Calculated properties

[r²SCAN] interstitially incorporated Au in amorphous Ru₅₀Ti₅₀, seeded in the largest open-volume sites and relaxed, site-averaged (remark: this method missed its lab check; a learned potential made the glass; other atoms move most in some hops; single hops understate the barrier to diffusion): lowest barrier for a single hop = 1.18 eV
[RPBE on r²SCAN geometries] interstitially incorporated Hf in amorphous Ru₃₇Ta₃₇N₂₆, seeded in the largest open-volume sites and relaxed, site-averaged (remark: the same calculation in r2SCAN missed its lab check; a learned potential made the glass; other atoms move most in some hops; single hops understate the barrier to diffusion): lowest barrier for a single hop = 1.94 eV, E_sol at the TS of the minimum-barrier hop (vs. bulk Hf) = 1.26 eV
[r²SCAN] interstitially incorporated Ag in amorphous Ni₅₀Zr₅₀, seeded in the largest open-volume sites and relaxed, site-averaged (remark: this method missed its lab check; a learned potential made the glass; single hops understate the barrier to diffusion): lowest barrier for a single hop = 1.27 eV